Calculated properties

MoSi2 (I4/mmm), Mg on Mo's site by LAK + defect scattering theory (remark: not checked against measurements; only the initial slope, as a whole at.% may add far less; may not be converged with the cell's size) => Δρ0,avg/c in the dilute limit 143 μΩ cm per at.%
bare tungsten(110), reaction [C2H6N]* + HfCp2Cl2 → Cl* + [C2H6N]Hf(C5H5)2Cl (HfCp2Cl2 = dichlorobis(cyclopentadienyl)hafnium) at a full inhibitor layer of bis(dimethylamino)dimethylsilane (bound by SiMe2(NMe2)2 → SiC4H12N* + C2H6N*; 1.3 per nm²), cell footprint 1.48 nm² by rev-vdW-DF2//r2SCAN+rVV10 (remark: not checked against measurements; from a constrained structure, not a true saddle) => transition-state level, with the zero of energy at the separated reactants 1.47 eV, Ea from the adsorbed state 1.80 eV
amorphous InGaZnO4 (cooled at 270 K/ps), Ga atom (neighbours O at 1.84, 1.85, 1.85 and 1.89 Å; nearest metal Ga at 3.06 Å; 4.18 Å from the defect) at an O vacancy (charge +1; the missing O was bonded to 1 In, 1 Ga and 2 Zn; nearest metals Ga at 1.8 Å, Zn at 2.1 Å, In at 2.3 Å, Zn at 2.7 Å and Ga at 3.5 Å) by r²SCAN (remark: not checked against measurements; a learned potential made the glass; it may ionize in a larger cell; this method's Ga and In couplings were 30 to 70% too small in two measured radicals; the isotropic part lacks core polarization; this form is never the stable one in HSE06) => Ga-69 isotropic HFCC 80.2 MHz, principal value of A(⁶⁹Ga) with the smallest magnitude 76.1 MHz, principal ⁶⁹Ga hyperfine coupling constant of intermediate magnitude 76.5 MHz, principal ⁶⁹Ga HFCC (largest in magnitude) 88.2 MHz
copper (Fm-3m, #225), one argon atom captured by a single vacancy by r2SCAN+rVV10 on rescaled r2SCAN geometries (remark: not checked against measurements; the small cell strains the interstitial, raising its energy) => log₁₀ cv for 50% Ar trapping at 100 °C (cv in vacancies per host atom) -61.1, log₁₀ cv for 50% Ar trapping at 400 °C (cv in vacancies per host atom) -33.4, log₁₀ cv for 50% Ar trapping at 800 °C (cv in vacancies per host atom) -20.6
a-InGaZnO (In:Ga:Zn = 2:1:3), O vacancy (charge +1; the missing O was bonded to 2 In, 1 Ga and 1 Zn; nearest metals Ga at 1.8 Å, In at 2.3 Å, In at 2.4 Å, Zn at 2.5 Å and Ga at 3.2 Å) by LAK on r2SCAN geometries (remark: not checked against measurements; a learned potential made the glass; it may ionize in a larger cell; this form is never the stable one in HSE06) => standard deviation σ of the entire In, Ga and H hyperfine pattern in ESR 64.5 mT, rms EPR linewidth ΔB_rms (whole pattern, In, Ga and H hyperfine structure, top-contributing nucleus left out) 47.6 mT, normalized participation ratio of the spin density (~160-atom cell) 0.097
Mo replacing Ni at a (110) twin boundary in NiSi (MnP-type), GB solute coverage = 1.47 atoms nm⁻² by RPBE (remark: not checked against measurements) => E_seg at the most stable site vs. the same site type in bulk NiSi (negative if bound) -0.40 eV
hydroxylated (110) face of rutile SnO2 with 4.7 terminal OH and 4.7 bridging OH per nm², reaction O-H* + InCl3 → O-InCl2* + HCl (first ligand exchange), cell cross-section 1.29 nm² parallel to the surface by ωB97M-V//r2SCAN+rVV10 (remark: not checked against measurements; other bonds change too; sensitive to the slab's thickness) => energy change on going from the separated reactants to the separated products -0.63 eV, E_rxn with the gaseous product still adsorbed, relative to the separated reactants -0.87 eV, desorption energy of the gaseous product 0.25 eV
a-InGaZnO (In:Ga:Zn = 1:1:2), Zn atom (bonded to 4 O at 1.93 to 2.04 Å), no defects, quench #6 by LAK on r2SCAN geometries (remark: such values missed their lab check; a learned potential made the glass) => ⁶⁷Zn C_Q 14.4 MHz
anatase TiO2 (I41/amd), Fe on Ti's site, charge -1, spin 5/2, about D2d symmetry, nucleus: Fe with 6 O at 1.98 to 2.04 Å, part of the defect and with the most spin by DD-PBE0 on HSE06 geometries (remark: transition-metal guests' couplings missed their lab check; the orbital term is left out, and may be large) => isotropic component of the ⁵⁷Fe A tensor -19.6 MHz, anisotropic ⁵⁷Fe hyperfine coupling constant b (A∥ = a + 2b) -0.01 MHz
amorphous HfO2 with 6.7 OH per 100 Å² of surface, inhibitor layer of butylamine (bound by BuNH2 + OH* → C4H10N* + H2O), cell footprint 1.19 nm² by rev-vdW-DF2//r2SCAN+rVV10 (remark: r2SCAN+rVV10 missed its lab check on layers' densities and losses; one patch of a glass that a learned potential made; the full layer is unfavourable at 200 °C and 100 Pa) => full-layer coverage, until sites run out or further molecules gain over 0.5 eV less than the first 4.2 molecules per nm²
asymmetric 41.0° grain boundary (1 -11 7)/(3 -3 1) (Σ57) in fluorite NiSi2 by r²SCAN => site-to-nucleus distance of the largest interstitial site 2.50 Å
Mo5Si3 (I4/mcm), (101) surface, outer planes as cut: Mo/Si/Mo/MoSi at depths of 0.0/0.4/0.6/0.8 Å, axes: 9.7 × 9.7 × 4.9 Å by rev-vdW-DF2 (remark: not checked against measurements) => surface energy per unit area 2.54 J m-2
SiO2(101) surface in the α-cristobalite phase with a silanol number of 4.9 OH/nm² (single silanols), etch step (*O)2HfF2 + HF(g) + H2O(g) → (*O)HfF3 + *OH + H2O(g) (HF breaking the Hf-O back bond, with H2O as the proton's relay; once the site has reacted with 1 HF; Hf in place of the reacting Si atom; the site also has a dative bond to *OH), computational cell spanning 1.63 nm² in the surface plane by r2SCAN+rVV10 => change in outward dipole moment per cell after the reaction step and removal of any gaseous product, relative to the surface before the step 0.10 e Å
L12 LaPd3 (Pm-3m), r2SCAN structure by HSE06 + Boltzmann transport with a constant mean free path (remark: the same calculation in r2SCAN missed its lab check) => single-band carrier concentration at 295 K from the absolute value of the mean RH 5.04 ×10²² cm⁻³, Hall-effect mobility at 295 K per nm of carrier mean free path 0.653 cm2/V·s
gaseous SnBr3, name: tin tribromide by ωB97X-D3(BJ) => Hirshfeld charge on Sn 0.41 e, Hirshfeld charge per Br atom -0.14 e, Sn Hirshfeld spin population 0.53, spin population (Hirshfeld) of each bromine atom 0.16
neutral C atom interacting with a neutral Fe atom in vacuum, lowest electronic state found, relative to the separated-atom limit by scalar-relativistic MP2 (remark: not checked against measurements) => pair interaction energy at an interatomic distance of 0.1 Å 11115.9 eV, pair interaction energy at an interatomic distance of 0.125 Å 7751.9 eV, pair interaction energy at an interatomic distance of 0.15 Å 5652.5 eV, pair interaction energy at an interatomic distance of 0.2 Å 3239.2 eV, pair interaction energy at an interatomic distance of 0.25 Å 1992.1 eV, pair interaction energy at an interatomic distance of 0.3 Å 1302.0 eV
ruthenium metal (P63/mmc, #194), bromine interstitial (Br_i), most favorable site, Br 4-fold coordinated to Ru, μ_Br referenced to HBr consumed and H2 formed by r2SCAN+rVV10 on rescaled r2SCAN geometries (remark: not checked against measurements; the small cell strains the interstitial, raising its energy) => E_sol (no ZPE) 10.02 eV, dissolution energy with r2SCAN zero-point correction 10.05 eV
wurtzite gallium(III) nitride (P63mc, #186), substitutional gold impurity at the gallium site (Au_Ga), total magnetic moment 1 μB for q = -1 and 0 μB for q = -2 by HSE06 + one-dimensional multiphonon theory (remark: depends on where the coupling is taken; such values missed their lab check badly, and real capture can be far faster) => electron trapping cross-section at room temperature, direct multiphonon mechanism, trap charge -1 before capture 3.1e-17 cm², electron trapping cross-section at 150 K, direct multiphonon mechanism, trap charge -1 before capture 5.6e-18 cm², electron trapping cross-section at 450 K, direct multiphonon mechanism, trap charge -1 before capture 8.4e-17 cm², direct multiphonon rate coefficient for electron capture at room temperature into the defect with initial charge q = -1 8.1e-10 cm³/s, activation energy of the electron capture cross-section near 300 K, charge state -1 0.06 eV
gold (Fm-3m, #225), suspended (111)-oriented film, 1.19 nm in thickness,, 5 ML, T = 300 K, I ∥ [1-21] by PBEsol + non-self-consistent spin-orbit coupling on rescaled r2SCAN geometries (remark: not checked against measurements) => ballistic conductance per unit width for a Fermi level shift of -0.2 eV 12.9 G₀/nm, ballistic conductance per unit width for a Fermi level shift of -0.1 eV 13.1 G₀/nm, ballistic conductance per unit width for a Fermi level shift of +0.1 eV 13.5 G₀/nm, ballistic conductance per unit width for a Fermi level shift of +0.2 eV 13.6 G₀/nm
neutral Sc atom interacting with a neutral Cu atom in vacuum, lowest state found, impact parameter b = 0, vs. Ecm by scalar-relativistic r2SCAN (remark: not checked against measurements) => minimum approach distance at an energy of 1 eV 1.729 Å, minimum approach distance at an energy of 3 eV 1.605 Å, minimum approach distance at an energy of 10 eV 1.393 Å, minimum approach distance at an energy of 30 eV 1.177 Å, minimum approach distance at an energy of 100 eV 0.928 Å, minimum approach distance at an energy of 300 eV 0.708 Å
diamond cubic silicon (Fd-3m, #227), pair made of a substitutional nitrogen atom and a substitutional platinum atom (N_Si–Pt_Si), charge 0, spin 1/2, about C1 symmetry, nucleus: Si with 3 Si at 2.35 to 2.36 Å and 1 Pt at 2.37 Å, 2.37 Å from the atom with the most spin by PBEsol on HSE06 geometries (remark: this charge is never the stable one) => atomic spin population (Voronoi partitioning) 0.139 electrons
amorphous In-Ga-Zn oxide (In:Ga:Zn = 3:1:2), O atom (neighbours Zn at 1.99 Å (which has 4 O), In at 2.03 Å (4 O), In at 2.33 Å (4 O), In at 2.38 Å (6 O); 3.02 Å from the defect) at an O vacancy (charge +1; the missing O was bonded to 3 In; nearest metals In at 2.1 Å, In at 2.3 Å, In at 3.0 Å, Zn at 3.4 Å and Zn at 3.4 Å) by LAK on r2SCAN geometries (remark: not checked against measurements; a learned potential made the glass; it may ionize in a larger cell; this form is never the stable one in HSE06) => isotropic hyperfine interaction constant of the ¹⁷O nucleus -91.0 MHz, oxygen-17 principal hyperfine parameter A of smallest magnitude -74.0 MHz, intermediate-magnitude principal value of the ¹⁷O hyperfine tensor -75.0 MHz, ¹⁷O hyperfine tensor eigenvalue of greatest magnitude -124 MHz
aluminum nitride (F-43m, #216), (111) coherent twin boundary, rotational twin, periodic images 36 Å apart by TASK on r2SCAN geometries (remark: not checked against measurements; a shift away from the gap comes only from the repetition) => calculated bandgap narrowing 0.016 eV, ΔEv relative to the perfect crystal 0.059 eV, conduction band offset relative to the perfect crystal (positive upward) 0.043 eV
wurtzite GaN with Sb on 16.7% of the cation sites, stress-free, one quasi-random Ga40Sb8N48 cell, single domain by r²SCAN (remark: the same calculation in r2SCAN+rVV10 missed its lab check; the gap is narrow, which makes responses unsure) => d33 0.5 pm/V, d31 -0.1 pm/V, d15 -3.2 pm/V, d33,f (clamped film, along c) 0.41 pm/V